{"compound": "Sr2ZrAlO6", "space_group": "#225", "method": "LDA", "formation energy from the elements [eV/atom]": -3.6}
{"compound": "PbCdSe2", "space_group": "#160", "method": "LDA", "compression modulus [GPa]": 42}
{"compound": "WRu3Al2", "space_group": "P4/mmm", "system": "-2% biaxial strain in the (100) plane", "method": "r2SCAN", "remark": "without LO-TO splitting", "highest phonon wavenumber at q = 0 (without LO–TO splitting) [cm^-1]": 394}
{"compound": "ilmenite MgTiO3", "system": "-3.6% strain applied along the [1-100] axis", "method": "HSE06", "computed electronic band gap [eV]": 5.2, "observed": "unstrained MgTiO3 (geikielite, R-3): band gap = 3.7 eV"}
{"compound": "BaMgGa3", "space_group": "#22", "method": "MACE-MPA-0 (machine-learned potential)", "cell volume per atom [Å^3/atom]": 24}
{"compound": "AlGa2B6", "space_group": "R-3m", "method": "PET-MAD-S 1.6 (machine-learned potential)", "compression modulus [GPa]": 162}
{"compound": "NiCuIn", "space_group": "#216", "system": "fixed NiAuIn cell", "method": "optB88-vdW", "net magnetization [μB per atom]": 0.0}
{"compound": "Sn2Ge2S3Se", "space_group": "Cm", "system": "+2% biaxial strain in the (001) plane", "method": "PBEsol", "largest Ge–ligand distance in the first coordination shell [Å]": 3.202, "εzz (z normal to the (001) plane) [%]": -1.284}
{"compound": "Ru2CuAl9", "space_group": "P-3m1", "method": "PBEsol", "remark": "without LO-TO splitting", "highest phonon wavenumber at q = 0 (without LO–TO splitting) [cm^-1]": 418}
{"compound": "ScAuZnAl", "space_group": "#216", "method": "r2SCAN", "density ρ [g cm⁻³]": 8.242, "average nearest-neighbor distance [Å]": 2.797, "cell parameter a [Å]": 6.459, "average distance from the Au site to its 8 nearest neighbors [Å]": 2.797}
{"compound": "Mg2TiO4", "space_group": "#164", "method": "CAM-B3LYP", "cell volume per atom [Å^3/atom]": 11}
{"compound": "HfPdGa2", "space_group": "#123", "method": "HSE06", "remark": "without LO-TO splitting", "highest phonon wavenumber at q = 0 (without LO–TO splitting) [cm^-1]": 216}
{"compound": "B5N4As", "space_group": "#44", "method": "HSE06", "remark": "doubtful", "computed minimum direct band gap [eV]": 0.324}
{"compound": "AlGaCO", "space_group": "#25", "method": "HSE06", "max. Γ phonon freq. (computed cell) [cm^-1]": 824.0, "mixing energy relative to Al2CO and Ga2CO in the P-4m2 structure [meV per atom]": -10.11}
{"compound": "TiPtSSe3", "space_group": "#6", "method": "optB88-vdW", "remark": "doubtful: the gap is so narrow that the bands may be crossed or inverted", "computed electronic band gap [eV]": 0.1}
{"compound": "α-PbO2", "method": "GAM", "lowest optical-branch frequency at the BZ center (negative for an imaginary mode) [cm^-1]": 78.67}
{"compound": "SbBr3", "space_group": "#2", "system": "at p = 4 GPa", "method": "TPSSh", "computed electronic band gap [eV]": 2.5}
{"compound": "BaCaIn2Al2Te8", "space_group": "#89", "system": "biaxial ε∥ = -1%, (001) plane", "method": "r2SCAN", "lowest optical-branch frequency at the BZ center (negative for an imaginary mode) [cm^-1]": 41.61, "orientationally averaged electronic relative permittivity εr,∞": 7.504, "orientationally averaged refractive index in the long-wavelength limit": 2.739}
{"compound": "Cd5S3Se2", "space_group": "#119", "system": "-2% strain applied along the [001] axis", "method": "PBEsol", "cell volume per atom [Å^3/atom]": 26}
{"compound": "LaLu3O6", "space_group": "#31", "system": "biaxial ε∥ = +2%, (100) plane", "method": "r2SCAN", "remark": "without LO-TO splitting", "highest phonon wavenumber at q = 0 (without LO–TO splitting) [cm^-1]": 587}
{"compound": "PdAuAgSn", "space_group": "#119", "method": "PBEsol", "cell volume per atom [Å^3/atom]": 17}
{"compound": "Zr2TiAu", "space_group": "#123", "system": "biaxial ε∥ = +0.8%, (100) plane", "method": "EAM (force field)", "cell volume per atom [Å^3/atom]": 21}
{"compound": "Mo2PtCu", "space_group": "#25", "method": "HSE06", "average DOS within approximately ±0.2 eV of the Fermi level [states/eV per atom]": 0.434, "avg. Fermi velocity vF [10⁵ m/s]": 4.786}
{"compound": "BaCdAu2Zn", "space_group": "#22", "method": "optPBE-vdW", "computed electronic band gap [eV]": 0.0}